First-principles data

| formula | space group | case | functional | median free path ℓ of the phonons that carry heat [nm] | median group velocity v_g of the heat carriers [km/s] | median heat-carrier lifetime [ps] |
|---|---|---|---|---|---|---|
| Ni8GeSi7 | P-1 | at 300 K | r2SCAN | 43 | 3.8 | 10 |
| tetragonal Hg2 P4 Si1 Sn1 | I-4, #82 | calculated at 600 K | r2SCAN | 36 | 1.8 | 16 |
| monoclinic Fe1 O6 V2 | C2/m, #12 | calculated at 300 K | r2SCAN+U | 6.8 | 3.3 | 2.4 |
| tetragonal Ba1 Mg2 Sb2 | I4/mmm, #139 | calculated at 300 K | r2SCAN+rVV10 | 7.1 | 1.9 | 5.0 |
| monoclinic Na1 Rb3 S6 Th2 | C2/m, #12 | calculated at 300 K | r2SCAN+rVV10 | 23 | 1.8 | 11 |
| rhombohedral O6 Rb2 Te1 Ti1 | R3, #146 | calculated at 300 K | r2SCAN | 23 | 2.7 | 8.2 |
| Co3Ru | P-6m2 | at 300 K | r2SCAN | 9.7 | 2.2 | 4.2 |
| monoclinic As2 P1 Sb1 | Pm, #6 | calculated at 600 K | r2SCAN+rVV10 | 12 | 1.8 | 6.2 |
| Na2Ca3Si3O10 | C2/c | at 300 K | r2SCAN | 33 | 3.8 | 8.0 |
| monoclinic Mn1 O6 Te1 Zn2 | C2/c, #15 | calculated at 600 K | r2SCAN+U | 45 | 2.9 | 11 |
| tetragonal N2 Ti1 Zn1 | I-42d, #122 | calculated at 300 K | r2SCAN | 160 | 3.6 | 40 |
| MnAl2TiO6 | R3 | at 300 K | r2SCAN+U | 65 | 4.8 | 11 |
| zinc-blende GeSi | - | calculated at 600 K | r2SCAN | 300 | 3.5 | 75 |
| half-Heusler TaCoSn | - | calculated at 600 K | r2SCAN | 26 | 2.7 | 9.3 |
| rhombohedral F6 Rh1 Sc1 | R-3, #148 | calculated at 600 K | r2SCAN | 9.2 | 3.1 | 2.8 |
| monoclinic B4 C1 | Cm, #8 | calculated at 600 K | r2SCAN | 98 | 8.7 | 10 |
| triclinic B1 La3 O3 S3 | P-1, #2 | calculated at 300 K | r2SCAN | 38 | 2.6 | 12 |
| BaMn2Bi2 | I4/mmm | at 300 K | r2SCAN+rVV10 | 12 | 1.3 | 10 |
| rhombohedral B6 Cr1 In1 O18 Sr6 | R-3, #148 | calculated at 600 K | r2SCAN+U | 11 | 3.1 | 3.0 |
| LiNbO3-type ZnSnO₃ | R3c, #161 | calculated at 600 K | r2SCAN | 24 | 3.3 | 6.4 |
| monoclinic Al1 Ge1 P1 Sr2 | P2₁/m, #11 | calculated at 600 K | r2SCAN+rVV10 | 11 | 2.2 | 4.5 |
| rhombohedral B1 In1 S2 | R-3m, #166 | calculated at 300 K | r2SCAN | 2.2 | 1.5 | 1.4 |
| Ba3SeS2 | Immm | at 600 K | r2SCAN+rVV10 | 26 | 1.9 | 12 |
| hexagonal Ba3 Fe2 O9 Te1 | P6₃mc, #186 | calculated at 600 K | r2SCAN+U | 8.8 | 2.5 | 3.1 |